Computed values

ordered In₀.₄Ga₀.₂Al₀.₄Sb (#160), at 2 GPa | DFT (r2SCAN) | dilatation ΔV/V: -3.628 %
ordered In₀.₅Al₀.₅N (#166), at 3 GPa | DFT (r2SCAN) | dilatation ΔV/V: -1.293 %
ordered Sc₀.₅In₀.₅N (#166), at 15 GPa | DFT (r2SCAN) | dilatation ΔV/V: -6.335 %
ordered Sc₀.₂₅In₀.₂₅Al₀.₅N (#166), at 7.5 GPa | DFT (r2SCAN) | dilatation ΔV/V: -2.991 %
Ca1 Sn1 Zn1 (#186), at 0.5 GPa | DFT (r2SCAN) | dilatation ΔV/V: -0.960 %
B1 Se1 (#166), at 1 GPa | r2SCAN+D3(BJ) | dilatation ΔV/V: -2.680 %
ferroelectric LiNbO₃, at 6 GPa | DFT (r2SCAN) | dilatation ΔV/V: -4.413 %
ordered Sc₀.₅Al₀.₅N (#160), at 12 GPa | DFT (r2SCAN) | dilatation ΔV/V: -6.090 %
Cl5 Nb1 Rb2 Se1 (#107), at 4 GPa | DFT (r2SCAN) | dilatation ΔV/V: -14.95 %
Gd1 O2 Sc1 (#166), at 8 GPa | DFT (PBEsol) | dilatation ΔV/V: -5.948 %
In2 Ta1 Ti3 (#123), at 7.5 GPa | DFT (r2SCAN) | dilatation ΔV/V: -5.535 %
Be1 Se1 Te1 Zn1 (#156), at 1.5 GPa | DFT (r2SCAN) | dilatation ΔV/V: -2.251 %
In3P2Sb (I-4m2), at 3 GPa | DFT (r2SCAN) | dilatation ΔV/V: -4.525 %
Ca4N2ClI (P-6m2), at 2 GPa | hybrid DFT (HSE06) | dilatation ΔV/V: -3.188 %
HfAg2 (P4/nmm), at 2.5 GPa | DFT (r2SCAN) | dilatation ΔV/V: -2.157 %
Bi1 Cu1 O1 Se1 (#129), at 3 GPa | DFT (PBEsol) | dilatation ΔV/V: -3.140 %
Al2 Ga1 N3 (#164), at 8 GPa | DFT (r2SCAN) | dilatation ΔV/V: -2.790 %
ordered CeMnSi₀.₂₅Ge₀.₇₅ (#107), at 10 GPa | DFT (r2SCAN) | dilatation ΔV/V: -8.745 %
ordered Mn₂FeGe₀.₅Si₀.₅ (#115), at 16 GPa | DFT (r2SCAN) (remark: doubtful) | dilatation ΔV/V: -9.618 %
Mg2 O4 Si1 (#122), at 1.5 GPa | DFT (r2SCAN) | dilatation ΔV/V: -2.370 %
CO2 (R-3m), at 3 GPa | HSE06+D3 (remark: doubtful: two programs disagree under rVV10) | dilatation ΔV/V: -20.00 %
ordered Ga₀.₅Al₀.₅BN₂ (#160), at 9 GPa | DFT (r2SCAN) | dilatation ΔV/V: -3.252 %
Li1 O1 (#136), at 10 GPa | hybrid DFT (HSE06) | dilatation ΔV/V: -15.53 %
Ag1 As2 In3 S2 (#115), at 3 GPa | hybrid DFT (HSE06) | dilatation ΔV/V: -4.649 %
InAl3P4 (P-4m2), at 1 GPa | DFT (r2SCAN) | dilatation ΔV/V: -1.140 %
C4 Si3 Ti1 (#115), at 16 GPa | DFT (r2SCAN) | dilatation ΔV/V: -6.525 %
MgScNO (P4/mmm), at 6 GPa | DFT (r2SCAN) | dilatation ΔV/V: -2.938 %
ordered In₀.₇₅Al₀.₂₅As₀.₅Sb₀.₅ (#156), at 6 GPa | DFT (r2SCAN) | dilatation ΔV/V: -9.058 %
Hf1 Se1 Te1 (#156), at 1.5 GPa | r2SCAN+rVV10 | dilatation ΔV/V: -4.514 %
HfS2 (R-3m), at 0.5 GPa | HSE06+D3 | dilatation ΔV/V: -2.199 %
SnGe3S2Se2 (R3m), at 6 GPa | DFT (PBEsol) | dilatation ΔV/V: -8.928 %
alpha-GeTe (#160), at 1.5 GPa | DFT (r2SCAN) | dilatation ΔV/V: -4.336 %